Computed values

## baddeleyite-type hafnium(IV) oxide, tin dopant on a hafnium site adjacent to a niobium dopant on a hafnium site, charge 0, spin 1/2, about C1 symmetry, nucleus: O with 1 Nb at 1.98 Å, 1 Hf at 2.09 Å and 1 Sn at 2.12 Å, 1.98 Å from the atom with the most spin
DFT-HSE06 results
principal ¹⁷O hyperfine value (smallest in size): 1.07 MHz
principal ¹⁷O hyperfine value (middle in size): 4.16 MHz
principal ¹⁷O hyperfine value (largest in size): 7.75 MHz
core-polarization part of the isotropic ¹⁷O hyperfine coupling: -1.89 MHz